{"compound": "ordered PtSe₀.₅S₀.₅", "space_group": "P-4m2", "system": "positive charge carriers (holes)", "method": "r2SCAN+SOC", "remark": "The undoped crystal's own electrons and holes change the coefficient by 10 μV/K or more up to 10¹⁹ per cm³ at 600 K and up to 10²⁰ at 900 K, and the second set's often at heavier doping and lower temperature too. Those values hang on the gap, and on giving electrons and holes the same relaxation time. r2SCAN usually makes a gap too narrow. HSE06 gives these bands a gap of 1.38 eV", "Seebeck coefficient at 300 K and a carrier concentration of 1e+18 cm⁻³ [μV/K]": 530, "Seebeck coefficient at 300 K and a carrier concentration of 1e+19 cm⁻³ [μV/K]": 338, "Seebeck coefficient at 300 K and a carrier concentration of 1e+20 cm⁻³ [μV/K]": 195, "Seebeck coefficient at 300 K and a carrier concentration of 1e+21 cm⁻³ [μV/K]": 103}
{"compound": "KLiTe", "space_group": "P4/nmm", "system": "electrons in the conduction band", "method": "HSE06+SOC", "Seebeck coefficient at 300 K and a carrier concentration of 1e+18 cm⁻³ [μV/K]": -319, "Seebeck coefficient at 300 K and a carrier concentration of 1e+19 cm⁻³ [μV/K]": -139, "Seebeck coefficient at 300 K and a carrier concentration of 1e+20 cm⁻³ [μV/K]": -40}